Computed values

Calculations on Hf2SiP3 (P-4m2, #115) with r²SCAN yield an absorption cross section per particle volume (C_abs/V) for a small sphere immersed in water, 400 to 700 nm of 10 μm²/μm³ and an absorption cross section per particle volume (C_abs/V) for a small sphere immersed in water, 700 to 1350 nm of 5.7 μm²/μm³.

With r²SCAN, we obtain for LaRh2Ga2 (P4/nmm, #129) a G of 32.2 GPa, a Young modulus of 89.0 GPa, a Poisson's coefficient ν of 0.38, a theoretical density of 8.54 g/cm3, an incompressibility K of 126 GPa and a universal elastic anisotropy index of 0.07.